{"compound": "O vacancy near the amorphous Hf₀.₅Zr₀.₅O₂/amorphous SiO₂ interface", "system": "3.1 Å into the amorphous SiO2 from interface 1, at a site bonded to 2 Si", "method": "HISS", "remark": "one site in one model; shallow levels aren't counted", "q(EF = E_VBM), a-Hf₀.₅Zr₀.₅O₂ [e]": 2, "equilibrium defect charge in the n-type limit, EF = EC of amorphous Hf₀.₅Zr₀.₅O₂ [e]": 0.00}